## BH3 adsorbed on the bare (111) facet of Ir, coverage 0.98 per nm², intact
r2SCAN+rVV10 results
remark: this method missed its lab check; at best metastable, as a reacted form is lower in r2SCAN+rVV10
adsorption energy with respect to 1/2 B2H6(g): -1.88 eV

## atomic O on the Pd(111) surface, 1.7 O atoms/nm², most stable site
BEEF-vdW on rescaled rev-vdW-DF2 geometries results
remark: the same calculation in rev-vdW-DF2 missed its lab check on pure metals
binding energy of O on the surface with respect to gaseous H2O − H2 (negative when exothermic): 1.15 eV